Calculated properties

Sr2PdZrO6 [P21/c]
functional: r²SCAN
hole effective mass along the b axis: 3.6 mₑ
hole effective mass mh* at 2° from [001]: 3.8 mₑ
hole effective mass at 2° from the normal to the bc plane: 4.0 mₑ

Sr2TiS8O28 [P21/c]
functional: r²SCAN
hole effective mass along [100]: 4.3 mₑ

calcium tantalum molybdenum oxide (Ca2TaMoO6) [C2/m, No. 12]
functional: r2SCAN+U
hole effective mass at 12° from the normal to the bc plane: 2.5 mₑ
hole effective mass along the b axis: 6.2 mₑ
hole effective mass mh* at 12° from [001]: 6.8 mₑ

lithium lanthanum zinc hydride (LiLaZn2H8) [P-3, No. 147]
functional: r²SCAN
valence-band hole effective mass within the ab plane: 0.82 mₑ
hole effective mass along c: 1.0 mₑ